Formula & Symmetry & Method & ΔHf [eV atom⁻¹] \\
\hline
Sc₂SiSe & I4₁/amd & r2SCAN+rVV10 & -1.34 \\